Simulation summary

Q: What does r²SCAN give for La2BiV3O12 in P-1?
A: The net spin moment is 0.0 μ_B/atom.

Q: What does r2SCAN+rVV10 give for the (20$\bar{2}$1) face of CaMgTe$_2$ in P$\bar{3}$m1, No. 164?
A: The E$_{surf}$ is 0.6 J/m².

Q: What does r2SCAN+rVV10 give for Sn$_5$Te$_4$I in I4/m, No. 87?
A: The charge-current spin polarization P$_j$ (majority spin positive) is 0.00 %, the root mean square Fermi velocity is 4.80 10⁵ m/s, the minimum plasma energy ħω_p over all directions is 3.32 eV, the ρλ product is 22.7 10⁻¹⁶ Ω m², the product of bulk resistivity and mean free path along the most favourable axis is 22.6 10⁻¹⁶ Ω m² and the highest ρλ among the transport axes is 22.8 10⁻¹⁶ Ω m².

Q: What does phonons at Γ and the response to a field (r2SCAN+rVV10) give for bismuth telluroiodide (BiTeI) in R$\bar{3}$m, No. 166 (temperature: 600, bands: hse06, carriers: electrons, doping: 19)?
A: The static dielectric constant ε$_s$ (AMSET input) is 24.1 and the polar phonon effective energy ħω_eff is 15 meV.